underdense amorphous InGaZnO$_{4}$ of density 5.53 g/cm³, In atom (neighbours O at 2.02, 2.05, 2.13, 2.14 and 2.62 Å; nearest metal Zn at 3.08 Å; 2.41 Å from the defect) at an O vacancy (charge +2; the missing O was bonded to 3 In and 1 Zn; nearest metals In at 2.2 Å, In at 2.4 Å, In at 2.8 Å, In at 3.3 Å and Zn at 3.5 Å) / LAK ΔSCF on r²SCAN geometries (remark: not checked against measurements; a learned potential made the glass; includes a lasting rearrangement of the glass; without the cell's charged background, about 0.2 eV higher per unit of positive charge) / In 3d core-level shift (CLS) from the mean In binding energy in the pristine film 0.15 eV
amorphous In-Zn oxide (In:Zn = 1:1), In atom (neighbours O at 2.14, 2.15, 2.21, 2.24, 2.28 and 2.31 Å; nearest metal Zn at 3.14 Å; 2.59 Å from the defect) at interstitial H (charge +1; as a hydroxyl; nearest metals Zn at 2.5 Å, In at 2.6 Å, In at 2.6 Å, Zn at 2.6 Å and Zn at 2.9 Å) / HSE06 ΔSCF on r²SCAN geometries (remark: not checked against measurements; a learned potential made the glass; includes a lasting rearrangement of the glass; without the cell's charged background, about 0.2 eV higher per unit of positive charge) / In 3d core-level shift (CLS) from the mean In binding energy in the pristine film 0.40 eV
a-InZnO (In:Zn = 1:3), In atom (neighbours O at 2.14, 2.18, 2.19, 2.21, 2.24 and 2.62 Å; nearest metal Zn at 3.14 Å), no defects, quench #2 / r²SCAN ΔSCF (remark: not checked against measurements; a learned potential made the glass) / In 3d core-level shift (CLS) from the mean In binding energy in the pristine film 0.13 eV
In-Ga-Zn oxide (amorphous, 3:1:1 metal atomic ratio), In atom (with a share of the trapped electrons; neighbours O at 2.17, 2.19, 2.22 and 2.28 Å; nearest metal In at 2.80 Å; 1.95 Å from the defect) at an O vacancy (charge 0; the missing O was bonded to 3 In; nearest metals In at 1.7 Å, In at 2.0 Å, In at 2.6 Å, Zn at 3.3 Å and In at 3.6 Å) / HSE06 ΔSCF on r²SCAN geometries (remark: not checked against measurements; a learned potential made the glass) / In 3d core-level shift (CLS) from the mean In binding energy in the pristine film -0.32 eV
In-Ga-Zn oxide (amorphous, 3:1:2 metal atomic ratio), In atom (neighbours O at 2.13, 2.18, 2.19 and 2.41 Å; H at 1.77 Å; nearest metal Zn at 3.23 Å; 1.77 Å from the defect) at an O vacancy holding one H (charge -1; as H on metal; the missing O was bonded to 2 In and 1 Ga; nearest metals In at 2.0 Å, In at 2.3 Å, Ga at 2.4 Å, Ga at 3.0 Å and Zn at 3.5 Å) / r²SCAN ΔSCF (remark: not checked against measurements; a learned potential made the glass; metals trap two of the electrons, and in HSE06 such forms are almost never as stable as charge +1; without the cell's charged background, about 0.2 eV higher per unit of positive charge) / In 3d core-level shift (CLS) from the mean In binding energy in the pristine film 0.19 eV
In-Ga-Zn oxide (amorphous, 2:1:1 metal atomic ratio), In atom (neighbours O at 2.05, 2.10, 2.10, 2.14 and 2.26 Å; nearest metal In at 3.07 Å; 2.22 Å from the defect) at an O vacancy (charge +2; the missing O was bonded to 3 In and 1 Zn; nearest metals In at 2.2 Å, In at 2.2 Å, In at 2.4 Å, Zn at 2.9 Å and In at 3.6 Å) / LAK ΔSCF on r²SCAN geometries (remark: not checked against measurements; a learned potential made the glass; includes a lasting rearrangement of the glass; without the cell's charged background, about 0.2 eV higher per unit of positive charge) / In 3d core-level shift (CLS) from the mean In binding energy in the pristine film 0.44 eV
a-InGaO (In:Ga = 1:5), metal with a share of the trapped electrons at an O vacancy (charge 0) / HSE06 ΔSCF on r²SCAN geometries (remark: not checked against measurements; a learned potential made the glass) / ΔE$_{B}$(In 3d) relative to the In average in the defect-free film (mean of 4 sites where the atom is In) -0.46 eV / lowest In 3d binding energy shift among 4 In sites with respect to the In average in the defect-free film -0.75 eV / In 3d core-level binding energy shift relative to the In average in the defect-free film (maximum over 4 sites where the atom is In) -0.10 eV / 1σ width of the In 3d core-level shift (CLS) distribution for the 4 sites where that species is In 0.27 eV
amorphous In-Ga-Zn oxide (In:Ga:Zn = 5:1:3), nearest metal to an H on metal at an O vacancy holding one H (charge +1) / r²SCAN ΔSCF (remark: not checked against measurements; a learned potential made the glass; without the cell's charged background, about 0.2 eV higher per unit of positive charge; some sites aren't minima in HSE06; some sites include a lasting rearrangement of the glass) / ΔE$_{B}$(In 3d) relative to the In average in the defect-free film (mean of 6 sites where the atom is In) 0.25 eV / lowest In 3d binding energy shift among 6 In sites with respect to the In average in the defect-free film -0.05 eV / In 3d core-level binding energy shift relative to the In average in the defect-free film (maximum over 6 sites where the atom is In) 0.80 eV / mean In 3d binding-energy shift of the 3 sites coordinated by 4 O and 1 H, referenced to the mean for In in the defect-free film 0.35 eV / mean In 3d binding-energy shift of the 3 sites coordinated by 5 O and 1 H, referenced to the mean for In in the defect-free film 0.14 eV